Simulation summary

At the EAM (force field) level, Ta3Ni4 in I4/mmm, no. 139 (remark: doubtful: it relaxed to a cell whose proportions differ from the given one's by over 8%) shows an atomic volume of 13.5 Å^3/atom.
According to r²SCAN, ThPt2 in I4/mmm, no. 139 has an atomic volume of 21.1 Å^3/atom.
At the HSEsol level, ZrTiV3Ir in R3m shows an atomic volume of 15.2 Å^3/atom.
According to SOGGA11, Pt7Cu2 in P-31m, no. 162 has an atomic volume of 14.6 Å^3/atom.
At the GGA-PBEsol level, Rb2TeO2F4 in C2/m, no. 12 shows an atomic volume of 17.1 Å^3/atom.
According to r²SCAN, BaMoF6 in R-3 has an atomic volume of 23.5 Å^3/atom.
According to rVV10, KSnFI2 in P21/m, no. 11 has an atomic volume of 32.1 Å^3/atom.
According to optB88-vdW, Ca2HFBrCl in I212121, no. 24 has an atomic volume of 18.4 Å^3/atom.
According to r²SCAN+D3(BJ), V2Te3 in C2/m, no. 12 has an atomic volume of 23.8 Å^3/atom.
At the PET-OMat-S (machine-learned potential) level, Be2Cd3SSe4 in Imm2, no. 44 shows an atomic volume of 23.5 Å^3/atom.
At the r²SCAN level, WIr2In in P4/mmm shows an atomic volume of 15.8 Å^3/atom.
According to GGA-PBEsol, Mg2RhCoSb2 in Ibam, no. 72 has an atomic volume of 18.5 Å^3/atom.
At the PET-OMat-S (machine-learned potential) level, MgNbRuNi in F-43m shows an atomic volume of 14.9 Å^3/atom.
According to r²SCAN, Ag3Al2GaS6 in P31m, no. 157 has an atomic volume of 18.5 Å^3/atom.
According to GGA-PBEsol, Rb2AlGaSe3S in P1 has an atomic volume of 30.2 Å^3/atom.
According to GGA-PBEsol, Ti2CoIn in C2/m, no. 12 has an atomic volume of 16.3 Å^3/atom.
According to SevenNet-l3i5 (machine-learned potential), PtNiAl3 in P3m1 has an atomic volume of 15.0 Å^3/atom.
According to SevenNet-l3i5 (machine-learned potential), Cr2Co2C in C2/m, no. 12 has an atomic volume of 10.2 Å^3/atom.
According to GGA-PBEsol, LiAgInGaS4 in C2, no. 5 has an atomic volume of 22.0 Å^3/atom.
At the r²SCAN+rVV10 level, ordered MnCl0.5I2.5 in Amm2, no. 38 shows an atomic volume of 33.2 Å^3/atom.
At the GGA-PBEsol level, BaPbRu2O6 in P3m1, no. 156 shows an atomic volume of 14.4 Å^3/atom.
According to r²SCAN, Ti4Ta2MoWAl16 in Pm (remark: doubtful: the cells may differ in a second way, such as a distortion that only some of them made, so their differences needn't come from the stated change) has an atomic volume of 15.6 Å^3/atom.
According to SevenNet-0 (machine-learned potential), Li4Mg2Sn2SeS7 in P1 has an atomic volume of 23.3 Å^3/atom.
According to GGA-PBEsol, Ba3Mg6Pt3AgAu2 in Fmm2, no. 42 has an atomic volume of 23.4 Å^3/atom.
At the r²SCAN level, Ba8SnGe3P8 in P1, no. 1 shows an atomic volume of 30.5 Å^3/atom.
At the GGA-PBEsol level, Ag2Cu2Pd in Amm2, no. 38 shows an atomic volume of 14.1 Å^3/atom.
According to r²SCAN, La8Al2Sb2Se3S in C2/m, no. 12 has an atomic volume of 31.1 Å^3/atom.
According to r²SCAN+SOC, Sr2CN2F2 in P-3m1, no. 164 has an atomic volume of 16.8 Å^3/atom.
At the rev-vdW-DF2 level, ordered P2Se0.5S2.5 in P1, no. 1 (remark: doubtful: it relaxed to a cell whose proportions differ from the given one's by over 8%) shows an atomic volume of 22.4 Å^3/atom.
At the MACE-MPA-0 (machine-learned potential) level, Cd3ZnTe4 in Cm shows an atomic volume of 35.0 Å^3/atom.
According to GGA-PBEsol, MgLaCuP2 in P3m1 has an atomic volume of 20.0 Å^3/atom.
According to SG4, Mo2Mn3Co in R-3m, no. 166 has an atomic volume of 11.9 Å^3/atom.